Within r2SCAN, GaAlB2N4 (Amm2) is found to have a formation energy from the elements of -0.92 eV per atom.
Within PET-OMat-S (machine-learned potential), NbTi3Sb2P2 (P3m1) is found to have a modulus of rigidity (Hill average) of 65.03 GPa, a VRH-averaged elastic modulus E of 164.8 GPa, a C11 of 180.2 GPa, a C12 of 74.18 GPa, a C13 of 94.50 GPa and a C33 of 177.6 GPa.
GeHfO4 (Cmmm) was studied in vdW-DF (remark: without LO-TO splitting), where its highest optical phonon frequency at Γ equals 761 1/cm.
CoMo3 (Immm) was studied in r2SCAN, where its mean density of states in a window of roughly ±0.2 eV centred on EF equals 0.746 states/eV per atom, its Fermi velocity averaged over the Fermi surface equals 4.564 10⁵ m/s, its spin polarization near the Fermi level equals 6.64 % and its largest atomic spin magnetic moment equals 1.852 Bohr magnetons.
Within PBEsol, BaZnGa2Al (I-4m2) (+2% uniaxial strain along [001], other dimensions held) is found to have a mean density of states in a window of roughly ±0.2 eV centred on EF of 0.321 states/eV per atom, an E_strain of 2.456 meV atom⁻¹ and a uniaxial normal stress (compression negative) of 1.780 GPa.
Within HSEsol, 3R-TaS2 (+2% biaxial strain in the (0001) plane) is found to have a theoretical VBM–CBM gap of 0.00 eV.
Within MACE-MPA-0 (machine-learned potential), WNi2Au (P4/mmm) is found to have a bulk modulus B of 198 GPa.
Within PBEsol, anticotunnite Li2O (-0.8% uniaxial strain along [100]) is found to have an E_strain of 0.375 meV atom⁻¹ and a uniaxial normal stress (compression negative) of -1.439 GPa.
Within WC, AgNi2Au2Sn (Imm2) is found to have a theoretical VBM–CBM gap of 0.00 eV.
ordered Cs1.5Rb0.5S (P-4m2) (at 1 GPa) was studied in PBEsol, where its εs equals 6.7.
In3Ga3SbAs5 (Pmm2) was studied in HISS+SOC, where its average volume per atom equals 26.0 A^3/atom.
Within AM05+SOC, Cu3PS4 (P-43m) is found to have a mean density of states in a window of roughly ±0.2 eV centred on EF of 0.120 states/eV per atom.
Pd9MgZn2 (P-3m1) was studied in r2SCAN, where its formation energy from the elements equals -0.37 eV per atom.
Within r2SCAN, ZrWSi (Pnma) is found to have a D_calc of 9.966 g/cc, an average nearest-neighbor distance of 2.601 Å, a unit cell dimension a of 6.960 Å, a unit-cell parameter b of 3.539 Å, a lattice parameter c of 8.202 Å and a ⟨dNN⟩ (Zr site, 9-fold coordination) of 2.907 Å.
Within mBEEF, HfCuIn (P63mc) is found to have a mean density of states in a window of roughly ±0.2 eV centred on EF of 0.240 states/eV per atom.
Within r2SCAN, LaSi2NbO8 (I-4m2) (remark: without LO-TO splitting) is found to have a highest optical phonon frequency at Γ of 1050 1/cm.
Within PET-OMAD-S (machine-learned potential), Ti2AlN (P63/mmc) is found to have an average volume per atom of 12.9 A^3/atom.
NiSiGe (F-43m) (on the lattice of NiAlGe) was studied in r2SCAN, where its average nearest-neighbor distance equals 2.421 Å and its ⟨dNN⟩ (Si site, 4-fold coordination) equals 2.421 Å.
CaAl (P63/mmc) was studied in r2SCAN, where its D_calc equals 1.751 g/cc, its average nearest-neighbor distance equals 2.918 Å, its unit cell dimension a equals 4.409 Å, its lattice parameter c equals 15.11 Å and its ⟨dNN⟩ (Ca site, 6-fold coordination) equals 3.291 Å.
SnCd3Te4 (I-42m) was studied in HSE06, where its theoretical smallest valence-to-conduction band gap at the same k-point equals 2.034 eV.
trirutile MgBi2O6 (+2% uniaxial strain along [001]) was studied in N12, where its average volume per atom equals 12.7 A^3/atom.
PbZn3Te4 (P-43m) was studied in PBEsol, where its lowest zone-center optical phonon frequency (negative if imaginary) equals 29.03 1/cm.
BaNiZnAl2 (I4mm) was studied in PBEsol, where its mean density of states in a window of roughly ±0.2 eV centred on EF equals 0.768 states/eV per atom, its modulus of rigidity (Hill average) equals 20.50 GPa, its VRH-averaged elastic modulus E equals 54.84 GPa, its C11 equals 84.31 GPa, its C12 equals 43.56 GPa and its C13 equals 46.68 GPa.
ordered Ga0.875Al0.125S (P3m1) (+1% uniaxial strain along [11-20]) was studied in r2SCAN+rVV10, where its theoretical smallest valence-to-conduction band gap at the same k-point equals 2.114 eV.
RuPdGa2 (Fm-3m) was studied in r2SCAN, where its unit cell dimension a equals 6.055 Å, its D_calc equals 10.38 g/cc and its average nearest-neighbor distance equals 2.622 Å.
MgPt2Al (I4/mmm) was studied in PET-OMat-S (machine-learned potential), where its C44 equals 78.98 GPa, its Poisson's ratio (Voigt–Reuss–Hill average) equals 0.335, its polycrystalline longitudinal sound velocity equals 4.394 km s⁻¹, its shear sound speed (polycrystalline) equals 2.187 km s⁻¹ and its θD from the mean sound velocity equals 295.4 K.
MgCuGaSe3 (Cm) was studied in GW (G0W0 from HSE06), where its theoretical VBM–CBM gap equals 1.49 eV.
RuCoNiAl3 (P4mm) (-2% biaxial strain in the (001) plane) was studied in r2SCAN+rVV10, where its average volume per atom equals 11.8 A^3/atom.
Within HSE06+D3(BJ), Au3SF2 (Immm) (+1.6% uniaxial strain along [100]) is found to have a mean density of states in a window of roughly ±0.2 eV centred on EF of 0.164 states/eV per atom, an E_strain of 1.049 meV atom⁻¹ and a uniaxial normal stress (compression negative) of 1.283 GPa.
Within N12, TiPt4Al3 (I4/mmm) is found to have a mean density of states in a window of roughly ±0.2 eV centred on EF of 0.459 states/eV per atom, a modulus of rigidity (Hill average) of 48.69 GPa, a VRH-averaged elastic modulus E of 134.9 GPa, a C11 of 289.8 GPa, a C12 of 155.1 GPa and a C13 of 131.7 GPa.
Cu6SnWSe4S4 (Imm2) was studied in PET-OMat-S (machine-learned potential) (remark: without LO-TO splitting), where its highest optical phonon frequency at Γ equals 407 1/cm.
ZrPt4Sn (F-43m) was studied in LDA (VWN), where its theoretical VBM–CBM gap equals 0.00 eV.